We ran PBEsol on Cs₂AuP (Cmcm, orthorhombic) and found that its m_e* is 0.37 m_0.